Computed values

At the HSE06 on r2SCAN+rVV10 geometries level, a t-HfO₂ (001) slab in vacuum (P42/nmc, 6 cation layers) (planes indexed using lattice constants 3.6, 3.6, 5.2 Å, after adsorption of 1 HF on each face of the 25 Å² cell) (remark: not checked against measurements; the film left that phase as it relaxed, and what it became depends on the search; sensitive to the arrangement of H; the k-mesh can miss a band edge) shows an IE (higher-E_vac face) of 8.69 eV, an ionisation energy I measured to the lower of the slab's two vacuum levels of 8.46 eV, an electron affinity (EA) at the higher-vacuum-level face of 2.87 eV, an E_vac − E_CBM on the side where the vacuum level is lower of 2.64 eV and a theoretical electronic band gap (counting any surface states) of 5.8 eV. According to r2SCAN+rVV10, an m-ZrO₂ (011) slab in vacuum (P21/c, 3 cation layers) (without adsorbed species) (remark: not checked against measurements; the k-mesh can miss a band edge) has an IE (higher-E_vac face) of 7.10 eV, an ionisation energy I measured to the lower of the slab's two vacuum levels of 6.46 eV, an electron affinity (EA) at the higher-vacuum-level face of 3.25 eV, an E_vac − E_CBM on the side where the vacuum level is lower of 2.60 eV and a theoretical electronic band gap (counting any surface states) of 3.9 eV. According to HSE06 on r2SCAN+rVV10 geometries, an m-Hf₀.₅Zr₀.₅O₂ (011) slab in vacuum (P21/c, 8 cation layers) (Hf and Zr planes interleaved one by one, -3% applied biaxial strain, both faces bare) (remark: not checked against measurements; the k-mesh can miss a band edge) has an IE (higher-E_vac face) of 8.03 eV, an ionisation energy I measured to the lower of the slab's two vacuum levels of 7.93 eV, an electron affinity (EA) at the higher-vacuum-level face of 2.58 eV, an E_vac − E_CBM on the side where the vacuum level is lower of 2.49 eV and a theoretical electronic band gap (counting any surface states) of 5.5 eV.